First-principles data

Calculations on the AlGaNP (11-20) surface (P3m1, trigonal) (8.6 Å thick film) with SevenNet-l3i5 (machine-learned potential) yield a surface energy of 0.24 J/m².

Calculations on the Al7Cu (11-20) surface (R-3m, rhombohedral) (4.3 Å thick film) with EAM (force field) yield a surface energy of 1.20 J/m².

Calculations on the CuPt-ordered In2PAs (11-20) surface (R3m, rhombohedral) (4.2 Å thick film) with PBE+D4 (remark: doubtful: it includes the strain energy of another functional's geometry) yield a surface energy of 0.61 J/m².

Calculations on the (110) surface of CsTlClI (P4mm) (13.7 Å film) with DFT-LDA (remark: doubtful: it includes the strain energy of another functional's geometry) yield a surface energy of 0.12 J/m².

With GGA-PBEsol, we obtain for the (10-10) surface of WMoC2 (P-3m1) (10.1 Å film) (remark: doubtful: it includes the strain energy of another functional's geometry) a surface energy of 2.68 J/m².

Calculations on the ZrGeO4 (010) surface (Cmmm, orthorhombic) (10.0 Å thick film) with rigid-ion Morse (force field) yield a surface energy of 2.19 J/m².

With PBE+D3(BJ), we obtain for the CaHF (110) surface (F-43m, cubic) (11.5 Å thick film) a surface energy of 0.77 J/m².

Calculations on the CuPt-type AlInP2 (11-20) surface (4.0 Å thick film) with GGA-PBE yield a surface energy of 0.55 J/m².

With GGA-PBE, we obtain for the half-Heusler PtTiGe (110) surface (F-43m, cubic) (8.5 Å thick film) a surface energy of 1.87 J/m².

With DFT-LDA, we obtain for the (11-20) surface of AgInSn (P3m1) (6.7 Å film) (remark: doubtful: it includes the strain energy of another functional's geometry) a surface energy of 0.61 J/m².

Calculations on the (010) surface of Ge4S2SeTe (Cm) (5.9 Å film) with PET-OMat-S (machine-learned potential) yield a surface energy of 0.30 J/m².

With GGA-PBE, we obtain for the (11-20) surface of GaBSb2 (R3m) (8.1 Å film) a surface energy of 0.38 J/m².

Calculations on the (0001) surface of hcp Ni (P63/mmc) (11.9 Å film) with PET-OMat-S (machine-learned potential) yield a surface energy of 1.95 J/m². Experimentally, Ni (Fm-3m) has a mean surface energy of 1.73 J/m².

Calculations on the InScYN3 (11-20) surface (P3m1, trigonal) (6.7 Å thick film) with revPBE (remark: doubtful: it includes the strain energy of another functional's geometry) yield a surface energy of 1.77 J/m².

Calculations on the AlNiMn (11-20) surface (P6_3/mmc, hexagonal) (4.1 Å thick film) with GGA-PBE yield a surface energy of 1.82 J/m².

With GGA-PBEsol, we obtain for the NiFeMn (11-20) surface (P3m1, trigonal) (3.6 Å thick film) (remark: doubtful) a surface energy of 2.82 J/m².

Calculations on the Pb2Si3C5 (100) surface (C2, monoclinic) (11.2 Å thick film) with PET-OMat-S (machine-learned potential) yield a surface energy of 1.36 J/m².

Calculations on the Ti2LaKO6 (100) surface (I-42m, tetragonal) (8.2 Å thick film) with DFT-LDA (remark: doubtful: it includes the strain energy of another functional's geometry) yield a surface energy of 1.26 J/m².

Calculations on the zincblende CuCl (110) surface (9.6 Å thick film) with PET-MAD-S 1.6 (machine-learned potential) (remark: doubtful: the cells may differ in a second way, such as a distortion that only some of them made, so their differences needn't come from the stated change) yield a surface energy of 0.06 J/m².

With GGA-PBE, we obtain for the Nb2TaCN2 (010) surface (Imm2, orthorhombic) (4.4 Å thick film) a surface energy of 1.24 J/m².

Calculations on the (001) surface of Ta2NbGe4Si2 (C222) (13.4 Å film) with PET-OMat-S (machine-learned potential) yield a surface energy of 1.40 J/m².

Calculations on the (100) surface of Ga3As2P (I-4m2) (4.0 Å film) with GGA-PBEsol (remark: doubtful: it includes the strain energy of another functional's geometry) yield a surface energy of 0.59 J/m².

With GGA-PBEsol, we obtain for the MoZrN2 (11-20) surface (P-6m2, hexagonal) (8.9 Å thick film) a surface energy of 1.80 J/m².

With PET-OMAD-S (machine-learned potential), we obtain for the Pb2TeS (11-20) surface (R-3m, rhombohedral) (8.7 Å thick film) a surface energy of 0.32 J/m².